First-principles data

Formula  Space group  Theory  Result
Ca2Mg3Pd2  C2/m, No. 12  r2SCAN meta-GGA  field gradient Vzz (Ca) -2.02 ×10²¹ V/m²; field gradient's asymmetry (Ca) 0.52; quadrupole coupling size (Ca) 1.99 MHz; highest NQR line (Ca) 0.414 MHz; field gradient Vzz (Pd) -5.16 ×10²¹ V/m²; field gradient's asymmetry (Pd) 0.73
Na3FeSn3S8  R-3m  r2SCAN meta-GGA  field gradient Vzz (Na) -0.43 ×10²¹ V/m²; field gradient's asymmetry (Na) 0.01; quadrupole coupling size (Na) 1.08 MHz; highest NQR line (Na) 0.539 MHz; field gradient Vzz (Fe) 6.37 ×10²¹ V/m²; field gradient's asymmetry (Fe) 0.17